## HgSiSe2 [I4/mcm]
r2SCAN+rVV10 results
formation energy: -0.28 eV per atom